{"formula": "half-Heusler TbPtSb", "case": "(110)-oriented surface, 4.6 Å film", "xc": "r2SCAN", "remark": "doubtful: the cell isn't fully relaxed", "vacuum work function [eV]": 3.54}
{"formula": "Nb6CN2", "sg": "P-31m, No. 162", "case": "(10-10)-oriented surface, 4.6 Å film", "xc": "PBEsol", "vacuum work function [eV]": 3.54}
{"formula": "PtPd3", "sg": "P-6m2, No. 187", "case": "(11-20)-oriented surface, 4.1 Å film", "xc": "PBEsol", "vacuum work function [eV]": 5.01}
{"formula": "Pt8PdAl2", "sg": "C2/m, No. 12", "case": "(100)-oriented surface, 13.3 Å film", "xc": "TM", "vacuum work function [eV]": 4.91}
{"formula": "Ge3Si2C", "sg": "P3m1, No. 156", "case": "(11-20)-oriented surface, 7.3 Å film", "xc": "PBEsol", "vacuum work function [eV]": 4.61}
{"formula": "Y6GaAs2", "sg": "P-62m", "case": "(10-10) surface, 13.6 Å film", "xc": "r2SCAN+SOC", "vacuum work function [eV]": 2.95}
{"formula": "PdNi5", "sg": "P-62m, No. 189", "case": "(10-10)-oriented surface, 11.3 Å film", "xc": "HSE12s", "remark": "doubtful", "vacuum work function [eV]": 4.07}
{"formula": "Zr5Ga3", "case": "(101) film, about 7 Å thick, with Al for the outermost Ga", "xc": "N12", "vacuum work function [eV]": 3.50}
{"formula": "Sn3GeS4Se4", "case": "arsenic-for-sulfur substitution (As_S) (site 3 of 4) in a sheet, 1 in 12", "xc": "optPBE-vdW", "vacuum work function [eV]": 6.18}
{"formula": "BaFeSi3", "case": "thin (100)-oriented layer, about 8 Å thick (on the ordered crystal's own axes), with Co for the outermost Fe", "xc": "r2SCAN", "vacuum work function [eV]": 3.14}
{"formula": "TaMoO4", "sg": "Cmmm", "case": "(100) surface, 10.4 Å film", "xc": "r2SCAN", "vacuum work function [eV]": 4.17}
{"formula": "ScRuNiSi2", "sg": "I-4m2, No. 119", "case": "(100)-oriented surface, 11.5 Å film", "xc": "LDA", "vacuum work function [eV]": 4.68}